At the r²SCAN on r²SCAN+rVV10 geometries level, a surface Hf atom (bonded to 5 O, and to O of the adsorbate; 0.8 Å below the adsorbate-free surface's top heavy atom; one of 2 alike) beside intact adsorbed O3 on pristine monoclinic HfO2(001) (at a coverage of 0.95/nm²) (remark: the surface is metastable, as it has a lower form; at best metastable, as a reacted form is lower; a bond of the surface opens) shows a ground-state QTAIM charge of Hf of 2.65 e, a Q_Bader of Hf (final state, incl. core-hole charge) of 2.78 e and an initial-state Hf 4f7/2 CLS range over like atoms (max − min) of 0.18 eV. According to r2SCAN meta-GGA, an extra Hf atom in amorphous W4N (relaxed from the largest voids, mean over sites) (remark: a learned potential made the glass) has a Bader charge of Hf at the transition state of the easiest hop of 1.42 e, a volume of the Bader basin of Hf at the easiest hop's saddle of 13.3 Å3, a local magnetic moment of Hf at the transition state of the lowest-barrier jump of 0 Bohr magnetons and a d_min(Hf–X), X = any atom, at the lowest-energy-barrier saddle point of 2.20 angstrom. At the r²SCAN on r²SCAN+rVV10 geometries level, a Hf atom (in C12H28HfO4; bonded to 4 O, and to O of the surface) of reacted Hf(OiPr)4 (split into C9H21HfO3 (on O) and C3H7O (on Si)) on amorphous SiO2 with a surface OH density of 4.1 nm⁻² (at a coverage of 0.34/nm²) (remark: one small patch, and a learned potential made the glass; the surface is metastable, as it has a lower form; other products may be lower) shows a ground-state QTAIM charge of Hf of 2.60 e, a Q_Bader of Hf (final state, incl. core-hole charge) of 2.75 e and a gain in QTAIM electron population of the adsorbate due to the core hole (exaggerates the charge transfer) of 0.19. At the r2SCAN meta-GGA level, a vacancy of O next to a vacancy of O in HfSiO4 (I41/amd) (charge -2) (remark: the vacancy's electrons may be shared out unevenly) shows a net Bader charge of one hafnium atom located 1.3 Å from the centre of the defect of 2.02 e, an average net Bader charge of 2 silicon atoms at a distance of 2.0 Å from the defect centre of 1.69 e, an average net Bader charge of 2 oxygen atoms at a distance of 2.3 Å from the defect centre of -1.48 e, a net Bader charge of one oxygen atom located 2.8 Å from the centre of the defect of -1.45 e, a net Bader charge of one hafnium atom located 2.8 Å from the centre of the defect of 2.58 e and a net Bader charge of one oxygen atom located 3.0 Å from the centre of the defect of -1.46 e. At the DFT (PBEsol) level, brittle cleavage along a (0001) sheet of Hf solutes occupying Co lattice sites in Co (#194) (4.78 Hf atoms/nm² (1 per 4 primitive surface cells), charge-neutral supercell, cleaved between atomic layers 1.98 Å apart, Hf on the relaxed cleavage surface) shows a q_Bader(Hf) of 1.21 e, a nearest Hf–Co separation of 2.522 angstrom, a height of hafnium relative to the outermost substrate atom of 0.57 angstrom and a local magnetic moment on Hf of 0.44 Bohr magnetons.